| formula | space group | system | theory | remark | result | experiment |
|---|---|---|---|---|---|---|
| Ta2W4Mo | R-3m | +2.4% uniaxial strain along [0001], other dimensions held | SCAN+rVV10 | - | mean density of states in a window of roughly ±0.2 eV centred on EF 0.366 states/eV per atom | - |
| NaCl-type YP | - | - | HSE06 hybrid DFT | - | calculated bandgap 0.00 eV | band gap = 1.0 eV |
| ZnCoTa2 | P4/mmm, #123 | - | DFT (PBEsol) | - | bulk modulus B0 196 GPa | - |
| HfMn4Zn | F-43m | - | RPA@r²SCAN | - | ΔEf -0.09 eV atom⁻¹ | - |
| GaIn4B2P7 | Imm2, #44 | constrained to the In4GaB2As7 lattice | HSE06 hybrid DFT | - | calculated bandgap 1.02 eV | - |
| Li2NaCs2Br5 | P1, #1 | +1.5% strain applied along the [100] axis | DFT (PBEsol) | doubtful: the cell's symmetry or starting geometry may have kept it from a lower structure | unit cell dimension b 8.052 Å; lattice parameter c 10.03 Å; crystal density 3.566 g/cc; mean nearest-neighbour distance 2.822 Å; shortest center-to-vertex distance in the Cs coordination polyhedron 3.488 Å; d_max from Cs to its first coordination shell 3.730 Å | - |
| Ga2Se3 | P6_1, #169 | biaxially strained by +1% in the (10-10) plane | HSE06 hybrid DFT | - | lattice parameter c 19.28 Å; crystal density 4.828 g/cc; mean nearest-neighbour distance 2.386 Å; shortest center-to-vertex distance in the Se coordination polyhedron 2.337 Å; d_max from Se to its first coordination shell 2.487 Å; (10-10) out-of-plane strain -0.544 % | - |
| GaAl2InN3As | Pm, #6 | - | r2SCAN meta-GGA | - | mean bond length between the N site and its 4 nearest neighbours 2.037 Å | - |
| Al6AgBa | P4/mmm, #123 | constrained to the BaAgZn6 lattice | MS2 | - | mean density of states in a window of roughly ±0.2 eV centred on EF 0.263 states/eV per atom | - |
| L10 MnPt | - | biaxially strained by +3% in the (100) plane, cell otherwise fixed | PBEsol+DMFT | - | largest screened d-shell local moment in the paramagnetic phase 3.895 μB; highest instantaneous on-site magnetic moment of the d electrons 4.004 μB | - |
| CoCr8 | I4/mmm, #139 | biaxially strained by +4.5% in the (001) plane | DFT (PBEsol) | - | mean density of states in a window of roughly ±0.2 eV centred on EF 1.034 states/eV per atom; degree of spin polarisation around EF 13.24 %; maximum atom-resolved spin moment 1.388 μB; energy relative to the unstrained structure 65.07 meV/atom; mean in-plane normal stress in the tension-positive convention 19.58 GPa | - |
| PbSnGe2 | Cc, #9 | - | BEEF-vdW | doubtful: it includes the strain energy of another functional's geometry | ΔEf 0.20 eV atom⁻¹ | - |
| AlMo3Nb3Ta | R3, #146 | - | MACE-MPA-0 (machine-learned potential) | without LO-TO splitting | highest Γ-point phonon frequency 264 cm⁻¹ | - |
| C5H5Cl3Zr | P21/m | at 1.5 GPa | r²SCANh | - | calculated bandgap 4.37 eV | - |
| Sr3C | Cmme | at 1 GPa | optB88-vdW | - | V/N 34.4 A^3/atom | - |
| VCs2I5Br | I4mm, #107 | - | DFT-LDA | - | calculated bandgap 0.00 eV | - |